formula & space group & method & modulus of rigidity (G) [GPa] & Young's modulus [GPa] \\
\hline
Al$_{2}$IrO$_{6}$ & P4$_{2}$/mnm, No. 136 & r²SCAN & 129 & 329 \\
LaLuO3 & Pnma & r²SCAN & 75 & 193 \\